Computed values

With LDA, we obtain for the (010) surface of monoclinic K₅H₃F₂ (C2/m) (t_film = 7.7 Å) (remark: doubtful: it includes the strain energy of another functional's geometry) a surface energy of 0.41 J/m².